According to a constant relaxation time in r2SCAN, platinum diiodide (PtI$_2$) [Pnnm, orthorhombic] (temperature: 300, doping: 18) has a Seebeck coefficient at 300 K and an electron concentration of 10¹⁸ cm⁻³ in the constant relaxation time approximation of -735 μV K⁻¹ and a thermopower at 300 K for hole doping of 10¹⁸ cm⁻³ within the constant scattering time approximation of 679 μV K⁻¹. According to r2SCAN+rVV10 with independent particles and HSE06's gap, at long wavelengths, W$_4$Cd$_3$Se$_8$Br$_6$ [P312, trigonal] has a long-wavelength birefringence in the independent-particle approximation of 0.466 and an independent-particle refractive index in the long-wavelength limit of 2.76. According to DFT (r2SCAN), TcLaSi [P4/nmm, tetragonal] has a ρ of 6.67 g/cm³, an energy above the lowest-energy combination of other phases of -20 meV per atom, an E$_{coh}$ of 5.59 eV per atom and a density of states at the Fermi level of 0.52 per eV per atom. At the DFT (r2SCAN) level, BiIrMg [F-43m, cubic] shows an E$_f$ of -0.19 eV per atom. According to r2SCAN+rVV10, K$_4$Br$_3$Cl [Pm-3m, cubic] has an E$_f$ of -2.05 eV per atom. According to DD-RSH-CAM with spin-orbit coupling, Ag$_2$ICl [P3m1, trigonal] has a calculated smallest vertical gap relative to the band gap E$_g$, both from DD-RSH-CAM of 0.00 eV. According to r2SCAN, from the optical spectrum, Be$_2$IrRu [Fm-3m, cubic] has an intraband plasma energy ħω_p of 9.95 eV. At the DFT (r2SCAN) level, Ag3CuS2 [I41/amd] shows an ε$_∞$ of 9.86, a lowest zone-center optical phonon frequency of -25 cm^-1 and a highest phonon frequency at Γ with the non-analytical term correction of 380 cm^-1. According to r2SCAN+rVV10, Ba$_2$KSbS$_4$ [Cm, monoclinic] has a calculated band gap of 1.79 eV. At the a thermal average over PBEsol's bands (fitted to HSE06's) level, KSmTe2 [R-3m] (carriers: both) shows a conduction-band conductivity mass m*$_σ$ based on HSE06 band energies of 0.503 m_0 and a HSE06 hole conductivity mass m*$_{cond}$ of 0.529 m_0. According to r2SCAN+rVV10, Cr$_6$InTl$_3$Rb$_2$O$_{24}$ [P-3, trigonal] has a ρ of 4.78 g/cm³, an energy above the lowest-energy combination of other phases of 7 meV per atom and an E$_{coh}$ of 4.57 eV per atom. At the r2SCAN, averaged at 300 K level, copper mercury iodide (Cu$_2$HgI$_4$) [P-42m, tetragonal] shows an average hole effective mass of 1.20 m_0.